First-principles data

Calculations on MgLi4N2 [R-3m, no. 166] with HSE06 yield a calculated energy band gap of 3.20 eV.
With r2SCAN+rVV10, we obtain for TcHg3O6 [P-1, no. 2] a bulk modulus B_0 of 26 GPa.
With r2SCAN, we obtain for Ru3MnBa2As4 [P4/nmm, no. 129] a net magnetization of 0.00 μB/atom.
Calculations on WNb [Pm-3m, no. 221] with r2SCAN yield a ρ_calc of 13.66 g/cm^3, an energy above the convex hull of competing phases of 24 meV atom⁻¹ and a total density of states (TDOS) at E_F of 0.58 per eV per atom.
Calculations on ThI2Cl2 [I212121] with PBE yield a volume per atom of 56.6 Å³ per atom.
With r2SCAN, we obtain for ZnMn2P2 [P-4m2, no. 115] a formation enthalpy of -0.45 eV per atom.
With r2SCAN, we obtain for Cs2LiLaBi2 [P-4m2] a volume per atom of 43.7 Å³ per atom.
Calculations on Rh2ZrSi2 [I4/mmm, no. 139] with r2SCAN yield a volume per atom of 15.2 Å³ per atom.
Calculations on CsTlMnCl6 [F-43m] with r2SCAN+U yield a calculated minimum direct energy gap of 0.17 eV.
With r2SCAN, we obtain for Li8Sb2O9 [P-1, no. 2] a ρ_calc of 4.03 g/cm^3, an energy above the convex hull of competing phases of 1 meV atom⁻¹ and an E_coh per atom of 4.31 eV per atom.
With r2SCAN+rVV10, we obtain for NiLa2Sb [Pnma, no. 62] a formation enthalpy of -0.91 eV per atom.
Calculations on Ca2H13B3 [Cm, no. 8] with HSE06 yield a calculated minimum direct energy gap of 5.94 eV.